- tetragonal WPt12Cu3 in P4/mmm, no. 123: r2SCAN ΔHf -0.18 eV/atom
- monoclinic C14H18Cl4MoN2 in C2/m, no. 12: r²SCAN+rVV10 total magnetic moment per atom 0.05 μ_B/atom
- tetragonal Sc4HfRu in P4/mmm, no. 123: r2SCAN abs. cross section per particle volume (small sphere in water, 400–700 nm) 19 μm²/μm³, abs. cross section per particle volume (small sphere in water, 700–1350 nm) 5.4 μm²/μm³
- rhombohedral Na4GaNp3S8 in R-3m, no. 166: r2SCAN saturation magnetisation μ_0M_s 0.37 T, spin polarisation P(EF) 75 %